DFT results

We ran SCAN+rVV10 on Sc2S2Se (space group Immm) and found that its ΔEf is -2.14 eV atom⁻¹.

When ZnCdTe2 (space group R3m) is calculated with DFT (PBEsol), the ΔEf is -0.37 eV atom⁻¹.